Calculated properties

formula & symmetry & functional & result \\
\hline
Zn$_5$Rh$_6$Mn & Cmmm & DFT (r2SCAN) & 44 component of the elastic stiffness tensor in Voigt notation 117 GPa; 55 component of the elastic stiffness tensor in Voigt notation 116 GPa; 66 component of the elastic stiffness tensor in Voigt notation 52.0 GPa \\
Zn$_6$AuNi & C2/m & DFT (r2SCAN) & g(E$_F$) 0.25 per eV per atom \\
CuPt$_2$Sc$_4$ & R$\bar{3}$m & DFT (r2SCAN) & zz component of the Cu electric-field-gradient tensor in its principal axis system 0.38 ×10²¹ V/m²; Cu-site field-gradient asymmetry parameter 0.00; size of the Cu NMR quadrupolar coupling C$_Q$ 2.03 MHz; highest NQR transition frequency for Cu 1.02 MHz \\
FeZnAg$_2$F$_7$ & Imma & hybrid DFT (HSE06) & computed minimum direct energy gap 2.93 eV \\
Cr$_2$LiK$_3$O$_8$ & P$\bar{3}$m1 & r²SCAN with spin–orbit coupling & spin splitting ΔE$_{VB}$ 0.00 meV; spin-splitting coefficient α$_{VB}$ 0.00 eV Å; conduction-band spin splitting Δ$_c$ 0.00 meV; k-linear conduction-band spin-splitting coefficient 0.00 eV Å \\
Ce$_2$PbCs$_2$Se$_6$ & C2/m & r²SCAN+rVV10 & DOS effective mass m$_d$* of the conduction band 24 mₑ; effective density of states at the conduction band edge at 300 K 2.9e+21 cm^-3; energy distance from the lowest conduction band to the next 0.00 eV; m$_h$* 3.4 mₑ; DOS effective mass m*$_{DOS}$ (holes) 6.1 mₑ; N$_v$ at 300 K 3.8e+20 cm^-3 \\
Ti$_2$Zr$_3$Sb$_3$ & P6$_3$/mcm & DFT (r2SCAN) & ΔE$_f$ -0.72 eV per atom \\
Zr2TiNb & Fm-3m & r²SCAN with spin–orbit coupling & μ₀M_spin 0.12 T \\
Pt$_3$Si & P2$_1$/m & DFT (r2SCAN) & width of the energy range where the principal components of Re ε differ in sign 0.00 eV; mean imaginary part of the interband dielectric function from 800 to 2500 nm 39 \\
MoPt6Ga & P4/mmm & DFT (r2SCAN) & unscreened intraband plasma energy 3.32 eV; minimum Drude plasma frequency over polarization directions 2.55 eV; solar energy absorption of an opaque layer 38 %; luminous transmittance T$_{lum}$ for a 10 nm thin film 10 %; width of the energy range where the principal components of Re ε differ in sign 0.00 eV; mean imaginary part of the interband dielectric function from 800 to 2500 nm 43 \\
Ga$_2$Pd$_2$Y & I4/mmm & DFT (r2SCAN) & elastic shear modulus 21.3 GPa; tensile modulus 60.0 GPa; Poisson's ratio 0.41; volumetric mass density 8.05 g/cm3; B 106 GPa; universal anisotropy index (5G_V/G$_R$ + K$_V$/K$_R$ − 6) 3.9 \\
InCdZr$_2$ & Cmmm & DFT (r2SCAN) & zirconium 4d occupation number per atom 3.3; Zr 4d-band center vs. E$_F$ (occupied states) -1.36 eV; cadmium 4d occupation number per atom 9.9; Cd 4d-band center vs. E$_F$ (occupied states) -8.87 eV; indium 5s occupation number per atom 1.1; In 5s-band center vs. E$_F$ (occupied states) -5.98 eV \\